With optB88-vdW, we obtain for CaC2 in I4/mmm, no. 139 (ε_biax = +4.5% in the (001) plane, all other strains zero) a directionally averaged hole effective mass (harmonic mean) of 2.472 m0, a strain energy of 23.14 meV per atom and a mean in-plane normal stress in the tension-positive convention of 4.610 GPa.
Calculations on TaAlO4 in P1, no. 1 (in the GaTaO4 lattice) with GGA-PBEsol yield a directionally averaged hole effective mass (harmonic mean) of 2.845 m0.
Calculations on TiLi2Na2S2O2 in C2/m, no. 12 with SCAN yield a directionally averaged hole effective mass (harmonic mean) of 0.569 m0.
Calculations on GaLuB2O6 in R-3, no. 148 (-1.5% (0001) biaxial strain) with r²SCAN yield a directionally averaged hole effective mass (harmonic mean) of 1.740 m0, a strain energy of 6.044 meV per atom and a mean in-plane normal stress in the tension-positive convention of -6.105 GPa.
Calculations on C4H8N10O8 in P-1, no. 2 (4.5 GPa) with r2SCAN+rVV10 yield a directionally averaged hole effective mass (harmonic mean) of 3.253 m0.
Calculations on GaAlS2Se in Cmc21, no. 36 (+1.6% (010) biaxial strain) with GLLB-SC yield a directionally averaged hole effective mass (harmonic mean) of 0.959 m0.
Calculations on Si3C4 in C2/m, no. 12 with GGA-PBEsol yield a directionally averaged hole effective mass (harmonic mean) of 0.447 m0.
With PBEsol+U, we obtain for AlNaS2 in R-3m, no. 166 (in the AgAlS2 lattice) a directionally averaged hole effective mass (harmonic mean) of 0.754 m0.
Calculations on TiBr2I2 in Cmmm, no. 65 (under +5.4% shear between [001] and [100]) with r2SCAN+D3(BJ) yield a directionally averaged hole effective mass (harmonic mean) of 1.226 m0, a strain energy of 2.080 meV per atom and a τ_shear of 0.376 GPa.
Calculations on Zn2MgSeTe2 in P3m1, no. 156 with GGA-PBEsol yield a directionally averaged hole effective mass (harmonic mean) of 0.243 m0.
Calculations on NaCu2InTiSe4 in P-42m (on the lattice of Cu2AgInTiSe4) with AK13 yield a directionally averaged hole effective mass (harmonic mean) of 1.249 m0.
With vdW-DF2, we obtain for F in R-3m, no. 166 (6 GPa) (remark: doubtful) a directionally averaged hole effective mass (harmonic mean) of 2.338 m0.
With rev-vdW-DF2, we obtain for Bi2Zn3S2Cl8 in C2/m, no. 12 a directionally averaged hole effective mass (harmonic mean) of 1.510 m0.
Calculations on MgAg2SiO4 in I-4, no. 82 (4 GPa) with r²SCAN (remark: doubtful) yield a directionally averaged hole effective mass (harmonic mean) of 2.423 m0.
With GGA-PBEsol, we obtain for MoSrS4 in I41/amd, no. 141 a directionally averaged hole effective mass (harmonic mean) of 1.867 m0.
Calculations on CuBaSeF in P4/nmm, no. 129 (in the SrCuSeF lattice) with DFT-LDA (remark: doubtful) yield a directionally averaged hole effective mass (harmonic mean) of 0.536 m0.